Computed values

Crystal & Symmetry & Case & observed & Theory & Remark & Surface energy [J/m2] \\
\hline
(10-11) trigonal Rh2CCl2 surface & P-3m1 & - & - & r2SCAN & perhaps lowered by a distortion & 0.3 \\
(001) monoclinic Li6SrLa4V8O24 surface & P2 & - & - & r2SCAN & may be polar & 1.0 \\
(11-2) monoclinic Pb3Os2O8 surface & P2/m & - & - & r2SCAN & perhaps lowered by a distortion & 0.3 \\
(11-20) rhombohedral Zn2InAlSeS4 surface & R3m & - & - & r²SCAN+rVV10 & - & 0.6 \\
(01-13) trigonal Cr2TiCN2 surface & P-3m1 & - & - & r2SCAN & may be polar & 1.9 \\
(10-10) trigonal Ti4Co3Pd9 surface & P-3m1 & - & - & r2SCAN & - & 1.9 \\
(100) orthorhombic Cs5CuGe2S8 surface & Immm & - & - & r2SCAN & - & 0.1 \\
(110) tetragonal AgCu2SbS4 surface & I-42m & - & - & r²SCAN+rVV10 & - & 0.5 \\
Zn2SnSb2 & C2/m & (601) surface & - & r²SCAN+rVV10 & - & 0.6 \\
(20-1) tetragonal La6CoIn2 surface & I4/mmm & spin-restricted & - & r2SCAN & - & 0.6 \\
TaRhCu & I4mm & (112) surface & - & r2SCAN & - & 2.3 \\
Mn4RuIr2Ga & I-4m2 & (112) surface & - & r2SCAN & - & 2.0 \\
orthorhombic calcium manganese oxide (CaMnO3) & Pnma & (010)-oriented surface & - & r²SCAN+U & may be polar & 1.4 \\
(10-14) rhombohedral Pd3S2 surface & R32 & - & - & r2SCAN & - & 0.6 \\
(301) cubic K2Sn2Se3 surface & P213 & - & - & r²SCAN+rVV10 & perhaps lowered by a distortion & 0.4 \\
(10-11) alpha-quartz silicon(IV) oxide surface & P3121 & - & surface energy = 0.5 J/m² (quartz, single crystal, (10-11) face) & r2SCAN & - & 1.3 \\